Simulation summary

DFT-r2SCAN gives Sc4PSeS2 in P2/m a calculated electronic band gap of 0.0 eV.
PET-MAD-S 1.6+D3(BJ) (machine-learned potential) predicts that W4Se5O3 in Cm has a bulk elastic modulus of 51 GPa.
DFT-r2SCAN gives MoRuCoAl in Pmmm a minimum optical phonon frequency ω_min at the Γ point (imaginary modes negative) of 141.2 cm⁻¹.
SevenNet-l3i5 (machine-learned potential) predicts that ordered SnS0.2Te0.8 in R3m has a mean atomic volume of 31 Å³/atom.
DFT (LDA) predicts that FeCu2Ga3 in P4/mmm has a mean atomic volume of 12 Å³/atom.
DFT-HSE06 gives Li2CrBr4 in C2/m a net magnetization of 0.0 Bohr magnetons per atom.
DFT-r2SCAN gives Hf8Co in I4/mmm a mean atomic volume of 20 Å³/atom.
CHGNet 0.3.0 (machine-learned potential) gives RbTe in P-62m (at 2 GPa) (remark: doubtful) a mean atomic volume of 41 Å³/atom.
DFT-HSE06 predicts that InGaB4As6 in Cm (-1% uniaxial strain along [001]) has a mean atomic volume of 17 Å³/atom.
PBEsol+D3(BJ) predicts that AgCN in P6mm (remark: doubtful: it relaxed to a cell whose proportions differ from the given one's by over 8%) has a calculated smallest valence-to-conduction band gap at the same k-point of 1.664 eV.
PET-OMat-S (machine-learned potential) predicts that PbCd3SeTe3 in Pmm2 (-0.5% biaxial strain in the (001) plane) has an E_strain of 0.167 meV per atom and an average in-plane stress (tensile positive) of -0.143 GPa.
rMS-RPBEl gives Mn3O in P6322 (remark: not the ground state; doubtful) a mean atomic volume of 14 Å³/atom.
DFT-r2SCAN gives TaGeNi12Ga2 in I4/mmm (-1.5% biaxial strain in the (001) plane) a mean atomic volume of 11 Å³/atom.
MACE-MPA-0 (machine-learned potential) gives PdAu3Ga6 in P3m1 a minimum optical phonon frequency ω_min at the Γ point (imaginary modes negative) of 28.07 cm⁻¹.
DFT-PBEsol gives CoAg3Au3In5 in P3m1 a formation energy of 0.1 eV per atom.
Measurements on unstrained GeSe2 (P21/c) find a band gap of 2.5 eV (crystalline). GW (G0W0@HSE06) predicts that GeSe2 in I-42d (+1.6% biaxial strain in the (001) plane) has a calculated smallest valence-to-conduction band gap at the same k-point of 3.443 eV.
DFT-r2SCAN gives Al5As3Se3 in Pmm2 (at 1.5 GPa) an orientationally averaged effective hole mass (harmonic average) of 0.931 m_e.
DFT-PBEsol gives Co2Ge3 in C2/c a formation energy of -0.2 eV per atom.
DFT-HSE06 gives MgCdHg2Te4 in I-4m2 a calculated electronic band gap of 0.0 eV.
DFT-PBEsol gives ordered Mg0.5Zn0.5O in Cm (+0.8% biaxial strain in the (001) plane) an E_strain of 0.709 meV per atom and an average in-plane stress (tensile positive) of 1.387 GPa.
DFT-r2SCAN predicts that Mo4Cr3WMn4Si4 in P-43m has a mean atomic volume of 13 Å³/atom.
rVV10 predicts that thiourea (CH4N2S) in Pnma has an orientationally averaged effective hole mass (harmonic average) of 1.211 m_e.
DFT-r2SCAN gives Cu3In2Sb in P4/mmm a mean atomic volume of 18 Å³/atom.
EAM (force field) predicts that WCu3Ni4 in I4/mmm has an arithmetic mean of the Voigt and Reuss shear moduli of 51.92 GPa, a Young's modulus E in the Hill approximation of 139.6 GPa, an elastic constant C11 of 155.1 GPa, an elastic constant C12 of 132.4 GPa, an elastic constant C13 of 152.0 GPa and an elastic constant C33 of 216.0 GPa.